BaLaPd2P2(11-20) surface (P-3m1, No. 164), 6.3-Å-thick slab
functional: r2SCAN+SOC
remark: doubtful: it includes the strain energy of another functional's geometry
specific surface energy: 1.1 J m⁻²